crystal  space group  system  functional  remark  calculated electronic band gap [eV]
MgScIrSn  F$\bar{4}$3m  -  PBEsol  -  0.65
PbGe2Te3  Cm  -  LDA  doubtful: the k-points may have missed a band edge, or a crossing of bands  0.49
Ca$_{5}$TeSe$_{4}$  Immm  -  optB86b-vdW  -  1.74
CuBC$_{4}$N$_{4}$ (copper(I) tetracyanoborate)  P$\bar{4}$3m  (111) in-plane biaxial strain of -2.4%  LDA  -  3.34
Ag2GaAlSe4  I-42m  -  PBE0+SOC  -  1.87
In$_{2}$Al$_{2}$NP$_{3}$  Pmm2  -3% [010] uniaxial strain  HSE06  -  0.81
TiW$_{2}$CN$_{2}$  P3m1  -  r2SCAN+SOC  -  0.00
AgGaP$_{2}$Se$_{5}$S  P1  -  GW (G0W0@PBEsol)  -  1.48
Hf$_{3}$TiO$_{8}$  C2/m  (001) in-plane biaxial strain of -0.8%  AK13  -  3.00
Ti$_{3}$Mo$_{3}$Au$_{2}$  R32  -  HSE06  -  0.00
MgZnCd2Te4  Cm  -  r²SCAN  -  1.58
Sb$_{2}$SnSe$_{5}$  P1  -2.4% biaxial strain in (001), no Poisson relaxation  HSE06+D3(BJ)  -  2.00